Computed values

[DFT (PBEsol)] Ba2TcO4 (I4/mmm): density of states within about 0.2 eV of the Fermi level = 0.360 states/eV per atom
[r2SCAN+SOC] tetragonal Cu1 Sb3 Ti2 (P-4m2, #115), on the lattice of CuTa2Sb3: density of states within about 0.2 eV of the Fermi level = 0.739 states/eV per atom
[r2SCAN+rVV10] Mg (I4/mmm): density of states within about 0.2 eV of the Fermi level = 0.385 states/eV per atom, mean Fermi velocity = 10.62 10⁵ m/s, elastic constant C11 = 35.39 GPa, elastic constant C12 = 43.68 GPa, elastic constant C13 = 37.42 GPa, elastic constant C33 = 54.85 GPa
[r2SCAN-L] tetragonal Al5 Co1 Nb1 Ti3 (P4mm, #99), -1% uniaxial strain along [001]: density of states within about 0.2 eV of the Fermi level = 0.732 states/eV per atom
[HISS] Mn2Ir2Co2GaSi (P-4m2), -0.75% biaxial strain in the (001) plane: density of states within about 0.2 eV of the Fermi level = 0.324 states/eV per atom, spin polarisation near the Fermi level = -17.22 %, largest spin moment on one atom = 4.036 μB, energy relative to the unstrained cell = 1.026 meV/atom, mean in-plane stress, positive in tension = -1.744 GPa
[DFT (PBEsol)] monoclinic Co3 Ir3 Ta2 (Pm, #6), on the lattice of Mo2Ir3Co3: density of states within about 0.2 eV of the Fermi level = 0.648 states/eV per atom
[MS-B86bl] trigonal Cr4 Mo3 Nb2 (P-3m1, #164): density of states within about 0.2 eV of the Fermi level = 0.528 states/eV per atom
[r2SCAN meta-GGA] rhombohedral Co1 In2 Ni1 Sn2 (R3m, #160), -0.8% biaxial strain in the (11-20) plane: density of states within about 0.2 eV of the Fermi level = 0.540 states/eV per atom, energy relative to the unstrained cell = 1.340 meV/atom, mean in-plane stress, positive in tension = -1.373 GPa
[WC] Au, +2.4% uniaxial strain along [110], other dimensions held: density of states within about 0.2 eV of the Fermi level = 0.295 states/eV per atom, mean Fermi velocity = 13.15 10⁵ m/s
[vdW-DF-cx] TiS (P-6m2): density of states within about 0.2 eV of the Fermi level = 0.190 states/eV per atom, mean Fermi velocity = 2.225 10⁵ m/s, shear modulus (Hill average) = 107.5 GPa, Young's modulus (Hill average) = 261.0 GPa, elastic constant C11 = 239.5 GPa, elastic constant C12 = 86.43 GPa
[DFT (PBEsol)] rhombohedral Al2 Co2 Ti1 (R3m, #160), -3% uniaxial strain along [0001], other dimensions held: density of states within about 0.2 eV of the Fermi level = 0.974 states/eV per atom, spin polarisation near the Fermi level = -18.15 %, largest spin moment on one atom = 0.627 μB, energy relative to the unstrained cell = 11.74 meV/atom, uniaxial stress, positive in tension = -9.596 GPa
[DFT-LDA] cubic Nb3 Ru1 (Pm-3n, #223): density of states within about 0.2 eV of the Fermi level = 0.733 states/eV per atom
[DFT-LDA] tetragonal Al1 Cr4 (I4/m, #87): density of states within about 0.2 eV of the Fermi level = 0.656 states/eV per atom
[r2SCAN meta-GGA] Zr3Ti3CoSeS (P-6): density of states within about 0.2 eV of the Fermi level = 0.634 states/eV per atom, shear modulus (Hill average) = 81.09 GPa, Young's modulus (Hill average) = 204.9 GPa, elastic constant C11 = 235.1 GPa, elastic constant C12 = 87.66 GPa, elastic constant C13 = 104.0 GPa
[DFT (PBEsol)] orthorhombic Hf2 Ir1 Mn3 Ti2 (Pmmm, #47), +1.6% biaxial strain in the (100) plane, other dimensions held: density of states within about 0.2 eV of the Fermi level = 0.800 states/eV per atom, spin polarisation near the Fermi level = -49.12 %, largest spin moment on one atom = 0.664 μB, energy relative to the unstrained cell = 10.22 meV/atom, mean in-plane stress, positive in tension = 6.738 GPa
[r2SCAN meta-GGA] tetragonal Fe6 Ga1 Ge1 (P4/mmm, #123): density of states within about 0.2 eV of the Fermi level = 0.441 states/eV per atom, spin polarisation near the Fermi level = 9.76 %, largest spin moment on one atom = 2.627 μB